Simulation summary

Mg2SnTe4 (space group I-42m, #121)
functional: evGW0@PBEsol
calculated min. direct gap: 2.409 eV

double perovskite Ba2CdWO6 (space group Fm-3m, #225), at 6 gigapascals
functional: HSE06@PBE
calculated min. direct gap: 5.091 eV

RbAuF4 (space group P4/mmm, #123), at 5 gigapascals
functional: r2SCAN
average DOS within approximately ±0.2 eV of the Fermi level: 0.149 states/eV per atom

UPt4B (space group P6/mmm, #191)
functional: PBEsol
average DOS within approximately ±0.4 eV of the Fermi level: 1.438 states/eV per atom
spin polarization around the Fermi energy: 74.58 %
largest atomic spin magnetic moment: 2.057 Bohr magnetons

C7H7Cl2CuN7 (space group P-1), at 1.5 GPa
functional: mTASK
net magnetic moment μ: 0.04 Bohr magnetons per atom

TiPdGe (space group P-62m, #189), +0.8% strain applied along the [0001] axis
functional: HSE06
calculated VBM–CBM gap: 0.00 eV

Ni5B2 (space group Cmmm, #65), treated as non-magnetic
functional: r2SCAN
unit-cell parameter a: 3.032 angstrom
lattice parameter b: 15.10 angstrom
unit-cell parameter c: 2.766 angstrom
D_calc: 8.266 g cm⁻³
mean nearest-neighbour distance: 2.038 angstrom

Ti3PbO (space group Pm-3m)
functional: MS-B86bl
remark: doubtful
volume: 15.5 Å^3/atom